Computed values

cristobalite-type boron phosphate in I-4 (gap: HSE06, wavelength: 589, thickness: 500) was studied in r²SCAN with independent particles and HSE06's gap, at 589 nm, where its refractive index n at 589 nm (below the direct band gap) equals 1.594 and its Δn at 589 nm (for hν < direct Eg) equals 0.013.
CaBiTaO5 in P21 (gap: HSE06, wavelength: 589, thickness: 500) was studied in r²SCAN with independent particles and HSE06's gap, at 589 nm, where its refractive index n at 589 nm (below the direct band gap) equals 2.21 and its Δn at 589 nm (for hν < direct Eg) equals 0.106.
Within r²SCAN with independent particles and HSE06's gap, at 589 nm, orthorhombic caesium zirconate in Cmcm (gap: HSE06, wavelength: 589, thickness: 500) is found to have a refractive index n at 589 nm (below the direct band gap) of 1.849 and a Δn at 589 nm (for hν < direct Eg) of 0.057.
BaAg2SiS4 in I222 (gap: HSE06, wavelength: 589, thickness: 500) was studied in r²SCAN+rVV10 with independent particles and HSE06's gap, at 589 nm, where its refractive index n at 589 nm (below the direct band gap) equals 2.51 and its Δn at 589 nm (for hν < direct Eg) equals 0.157.
monoclinic Se2TeZn3 in Cc (gap: own, wavelength: 589, thickness: 500) was studied in r²SCAN with independent particles and r²SCANh's gap, at 589 nm, where its refractive index n at 589 nm (below the direct band gap) equals 2.763 and its Δn at 589 nm (for hν < direct Eg) equals 0.011.
Within r²SCAN with independent particles and HSE06's gap, at 589 nm, jeppeite (K2Ti6O13) in C2/m (gap: HSE06, wavelength: 589, thickness: 500) is found to have a refractive index n at 589 nm (below the direct band gap) of 2.17 and a Δn at 589 nm (for hν < direct Eg) of 0.119.
Within r²SCAN with independent particles and HSE06's gap, at 589 nm, monoclinic CaO4Sr in C2 (gap: HSE06, wavelength: 589, thickness: 500) is found to have a refractive index n at 589 nm (below the direct band gap) of 1.746 and a Δn at 589 nm (for hν < direct Eg) of 0.188.
Within r²SCAN+U with independent particles and HSE06's gap, at 589 nm, Cu11V6O26 in P-1 (gap: HSE06, wavelength: 589, thickness: 500) is found to have a refractive index n at 589 nm (below the direct band gap) of 2.28 and a Δn at 589 nm (for hν < direct Eg) of 0.148.
Within r²SCAN with independent particles and HSE06's gap, at 589 nm, triclinic O12Y4Zr3 in P-1 (gap: HSE06, wavelength: 589, thickness: 500) is found to have a refractive index n at 589 nm (below the direct band gap) of 2.02 and a Δn at 589 nm (for hν < direct Eg) of 0.047.
Within r²SCAN with independent particles and HSE06's gap, at 589 nm, cubic disodium tungstate in Fd-3m (gap: HSE06, wavelength: 589, thickness: 500) is found to have a refractive index n at 589 nm (below the direct band gap) of 1.822 and a Δn at 589 nm (for hν < direct Eg) of 0.000.
Within r²SCAN with independent particles and HSE06's gap, at 589 nm, monoclinic Ca2O8Ti3 in C2/m (gap: HSE06, wavelength: 589, thickness: 500) is found to have a refractive index n at 589 nm (below the direct band gap) of 2.12 and a Δn at 589 nm (for hν < direct Eg) of 0.139.
triclinic BiCaO6SrY in P-1 (gap: own, wavelength: 589, thickness: 500) was studied in r²SCAN with independent particles and r²SCAN's gap, at 589 nm, where its refractive index n at 589 nm (below the direct band gap) equals 2.17 and its Δn at 589 nm (for hν < direct Eg) equals 0.025.